Task: estimate the HSE result for a neutral Mg antisite on the Ge site in Mg₂ScGe (magnesium scandium germanide) (P4/mmm) (32-atom cell, from the pure elements) (remark: doubtful: it includes the strain energy of another functional's geometry).
Answer: formation enthalpy 1.69 eV

Q: What does HSE give for the (100) surface plane of Pt₂Cu intermetallic (Cmcm) (7.5 Å film)?
A: The calculated band gap is 0.00 eV.

Task: estimate the HSE result for Nb substituting for Cr in MgCoCrS4 (Imma) (1 in 4) (remark: doubtful: it includes the strain energy of another functional's geometry).
Answer: ΔE_sub 0.80 eV

Task: estimate the PBEsol+D3(BJ) result for a nanosheet of Ga₆Te₂Se₃S (Cm) (2 layers).
Answer: hole effective mass mh* harmonically averaged over directions 0.494 mₑ

Q: What does GGA-PBEsol give for Ta4Nb3WIr2 (Amm2) (remark: doubtful: it relaxed to a cell whose proportions differ from the given one's by over 8%)?
A: The density of states within about 0.4 eV of the Fermi energy is 0.625 states/eV per atom, the highest phonon frequency at q = 0 for the cell used in the calculation is 257.2 cm⁻¹ and the mixing energy relative to Ta₂W₂Ir and Ta₂Nb₂Ir in the I4/mmm structure is -17.16 meV/atom.

Q: What does HSE give for the (112̄0) surface plane of Mg₂Pd₄In₃ intermetallic (P3̄m1) (6.8 Å film)?
A: The calculated band gap is 0.00 eV.

Q: What does HSE give for a (010)-oriented film of ordered Mg₀.₂Cd₀.₈Se (about 9 Å thick ({110} on the underlying cubic axes), with Te for the outermost Se)?
A: The E_vac − E_CBM is 3.56 eV.

Task: estimate the optB88-vdW result for Mg substituting for Na in NaLi2LaBi2 (C2/m) (1 in 4).
Answer: calculated E_LUMO − E_HOMO 0.000 eV

Task: estimate the r²SCAN result for Au replacing Ag in LaAg₃Al₂ intermetallic (P6/mmm) (16.7% Au).
Answer: density of states within about 0.4 eV of the Fermi energy 0.500 states/eV per atom

Task: estimate the GGA-PBEsol result for N substituting for O in AgSO4 (I-4) (1 in 16).
Answer: density of states within about 0.4 eV of the Fermi energy 0.317 states/eV per atom

Task: estimate the GGA-PBEsol result for Al replacing Pd (next to 4 Co, 5 Ni and 3 Pd) in Co₂Pd₃Ni₃ intermetallic (Cm) (1 in 9).
Answer: ΔE_sub -1.73 eV

Q: What does HSE give for SrMg₈Zn₄ intermetallic (I4/mmm)?
A: The density of states within about 0.4 eV of the Fermi energy is 0.342 states/eV per atom.